First-principles data

According to DFT-r2SCAN, ZrPd2Au (I4/mmm) (P = 10 GPa) has a unit cell dimension a of 3.996 Å, a c-axis length of 7.970 Å, a ρ_calc of 13.08 g/cm3, a mean nearest-neighbour (NN) spacing of 2.821 Å, a minimum first-shell distance around Pd of 2.821 Å and a longest Pd bond length in the first coordination shell of 2.825 Å.
According to r2SCAN+D3(BJ), 3R-NbS2 has a unit cell dimension a of 3.333 Å, a c-axis length of 18.19 Å, a ρ_calc of 4.471 g/cm3, a mean nearest-neighbour (NN) spacing of 2.472 Å and an average distance from S to its 3 nearest neighbors of 2.472 Å. Experiment gives NbS2 (R3m) a = 3.33, c = 17.81 Å (rhombohedral) and a density of 4.4 g/cm³ (rhombohedral, 298 K).
According to DFT-r2SCAN, Mg3SSe2 (Immm) (under biaxial strain of -2% in the (001) plane) has a unit cell dimension a of 3.721 Å, a cell length b of 5.272 Å, a c-axis length of 11.54 Å, a ρ_calc of 3.857 g/cm3, a mean nearest-neighbour (NN) spacing of 2.621 Å and a minimum first-shell distance around Se of 2.638 Å.
At the r2SCAN+D3(BJ) level, SnPtS2Te2 (P2/m) shows a unit cell dimension a of 6.152 Å, a cell length b of 3.853 Å, a c-axis length of 6.573 Å, a ρ_calc of 6.800 g/cm3, a mean nearest-neighbour (NN) spacing of 2.533 Å and a conventional unit-cell parameter β of 97.13 °.
According to DFT-HSE06, tetragonal SrC2 (I4/mmm) (+2.4% biaxial strain in the (110) plane) has a unit cell dimension a of 4.142 Å, a c-axis length of 6.957 Å, a ρ_calc of 3.108 g/cm3, a mean nearest-neighbour (NN) spacing of 1.787 Å, a minimum first-shell distance around C of 1.255 Å and a longest C bond length in the first coordination shell of 1.255 Å. Measurements on unstrained SrC2 (CaC2 type, I4/mmm) find a = 4.12, c = 6.72 Å. Measurements on unstrained SrC2 (I4/mmm) find a density of 3.26 g/cm³ (X-ray density).
According to DFT-HSE06, SbNbO4 (Cmc2_1) (under biaxial strain of +0.8% in the (001) plane) has a unit cell dimension a of 3.945 Å, a cell length b of 14.82 Å, a c-axis length of 5.777 Å, a ρ_calc of 5.481 g/cm3, a mean nearest-neighbour (NN) spacing of 1.940 Å and a minimum first-shell distance around Sb of 1.999 Å. When unstrained SbNbO4 (stibiocolumbite, Pna21) is measured, the density is 5.68 g/cm³ (calculated from unit cell, X-ray).
At the DFT-r2SCAN level, Ta3WCo2 (Fmm2) shows a unit cell dimension a of 4.902 Å, a cell length b of 8.603 Å, a c-axis length of 8.501 Å, a ρ_calc of 15.65 g/cm3, a mean nearest-neighbour (NN) spacing of 2.536 Å and a minimum first-shell distance around W of 2.585 Å.
According to DFT-r2SCAN, Cs3Ag2Cl2Br3 (I4/mmm) (under uniaxial strain of -1% in the [110] direction) has a unit cell dimension a of 5.141 Å, a c-axis length of 28.16 Å, a ρ_calc of 4.128 g/cm3, a mean nearest-neighbour (NN) spacing of 3.044 Å, a minimum first-shell distance around Br of 2.645 Å and a longest Br bond length in the first coordination shell of 4.017 Å.